compound & case & functional & remark & Rice-Wang strengthening energy per solute atom (positive = strengthening, negative = embrittling), solute in its most stable site on either fracture surface [eV] \\
\hline
Si segregated at the Σ3 (112)[1$\bar{1}$0] symmetric tilt grain boundary in fcc Al & areal solute density 1/0.78 nm⁻² & DFT (PBEsol) & only its sign in r2SCAN was checked against measurements & -0.04 \\